First-principles data

formula	case	theory	remark	result
dehydrated a-SiO2 surface carrying free OH groups (1.4 per nm²) alongside strained, exposed Si atoms	surface Si atom (bonded to 4 O, and to N of the adsorbate; 1.4 Å below the adsorbate-free surface's top heavy atom) beside intact adsorbed SiMe3(NHSiMe3), coverage 0.69 per nm²	HSE06 ΔSCF on r2SCAN+rVV10 geometries	its lab check passed, but had no case like this; one small patch, and a learned potential made the glass; the surface is metastable, as it has a lower form	Si 2p3/2 XPS peak position on a binding-energy scale zeroed at the adsorbate-free surface's vacuum level and calibrated with one measured line 109.15 eV; EB(Si 2p3/2) − EB(substrate Si 2p3/2) 0.30 eV
Si(100)-(2×1) slab with one OH at the same end of every dimer in a row and one H at the opposite end	surface Si atom (bonded to H and 2 Si, and to Sn of the adsorbate; 1.5 Å below the adsorbate-free surface's top heavy atom) beside reacted Sn(NMe2)4 (split into C6H19N3Sn (with H from the slab, on Si) and C2H6N (on Si)), coverage 0.85 per nm²	HSE06 ΔSCF on r2SCAN+rVV10 geometries	its lab check passed, but had no case like this; other products may be lower	Si 2p3/2 XPS peak position on a binding-energy scale zeroed at the adsorbate-free surface's vacuum level and calibrated with one measured line 104.47 eV; EB(Si 2p3/2) − EB(substrate Si 2p3/2) 0.79 eV
CoSi2(111) (bare, Si-Co-Si termination)	Si atom (bonded to 2 H and 2 N, and to Co of the surface) of intact adsorbed SiH2(NEt2)2, coverage 0.91 per nm²	r2SCAN ΔSCF on r2SCAN+rVV10 geometries	its lab check passed, but had no case like this; partly dissociated, with a bond stretched by over 18%; at best metastable, as a reacted form is lower	Si 2p3/2 core-level binding energy relative to EF (calibrated against one experimental peak) 99.85 eV; EB(Si 2p3/2) − EB(substrate Si 2p3/2) 0.47 eV; initial-state part of BE(Si 2p3/2) − BE(substrate Si 2p3/2) -0.25 eV; screening component of the substrate-referenced silicon 2p3/2 binding-energy shift 0.72 eV